ωB97X-D3(BJ) gives gaseous Mg(NH2)(NHtBu) (name: amido(tert-butylamido)magnesium) a Hirshfeld charge on the Mg atom of 0.65 e, a Hirshfeld charge on the amido ligand of -0.36 e and a Hirshfeld charge on the tert-butylamido ligand of -0.29 e.